TaNb3O8 (space group P2/m) / r²SCAN / formation energy -2.77 eV/atom
FeCo3 (space group Pmmm) / PBE (remark: doubtful: it includes the strain energy of another functional's geometry) / formation energy 0.04 eV/atom
ScB4As5 (space group R3m) / LDA (remark: doubtful: it includes the strain energy of another functional's geometry) / formation energy -0.05 eV/atom
Al5NP2As2 (space group R3m) / PET-OMAD-S (machine-learned potential) / formation energy -0.47 eV/atom
Zn2CdMg2O5 (space group R3m) / SCAN (remark: doubtful: it includes the strain energy of another functional's geometry) / formation energy -2.03 eV/atom
Cu2Zn3O5 (space group Imm2) / AM05 (remark: doubtful) / formation energy -0.98 eV/atom
RuCoGeSi (space group Pmn21) / SevenNet-0 (machine-learned potential) / formation energy -0.42 eV/atom
MoFeB (space group P-62m) / PBEsol / formation energy -0.44 eV/atom
NiFeB2 (space group Pmn21) / revTPSS (remark: doubtful: it includes the strain energy of another functional's geometry) / formation energy -0.39 eV/atom
Si5C4Ge (space group Cm) / PBE+D3 (remark: doubtful: it includes the strain energy of another functional's geometry) / formation energy 0.02 eV/atom
AgNiCu2Al4 (space group Pmmm) / PET-OMat-S (machine-learned potential) / formation energy -0.24 eV/atom
MoTaC2 (space group R-3m) / PBE (remark: doubtful: it includes the strain energy of another functional's geometry) / formation energy -0.25 eV/atom
Ge2Ga2Te5 (space group P-3m1) / PET-OMat-S (machine-learned potential) (remark: doubtful: it includes the strain energy of another functional's geometry) / formation energy -0.13 eV/atom
Al3B5N4P4 (space group Cm) / r²SCAN (remark: doubtful: it includes the strain energy of another functional's geometry) / formation energy -0.42 eV/atom
Ag2Cl3 (space group R-3c) / PBE / formation energy -0.41 eV/atom
KNaGa2O4 (space group P1) / PBEsol / formation energy -1.83 eV/atom
Hf2SSe2Te (space group P3m1), ordered P3m1 structure with 30% unlike-atom pairs / SCAN (remark: doubtful: it includes the strain energy of another functional's geometry) / formation energy -1.39 eV/atom
IrOsS4 (space group P2/m) / r²SCAN (remark: doubtful: it includes the strain energy of another functional's geometry) / formation energy -0.24 eV/atom
PtHgAs2 (space group R3m) / PBE / formation energy 0.11 eV/atom
In2PN (space group R3m) / PBE+D3 (remark: doubtful: it includes the strain energy of another functional's geometry) / formation energy 0.06 eV/atom
Zr2SSe3 (space group P3m1) / PBE (remark: doubtful: it includes the strain energy of another functional's geometry) / formation energy -1.26 eV/atom
MoW3 (space group P2/m) / rev-vdW-DF2 / formation energy 0.00 eV/atom
TaSr2ScO6 (space group Pmm2) / MACE-MPA-0 (machine-learned potential) / formation energy -3.30 eV/atom
BiRuZr (space group P-62m) / PBE (remark: doubtful: it includes the strain energy of another functional's geometry) / formation energy -0.11 eV/atom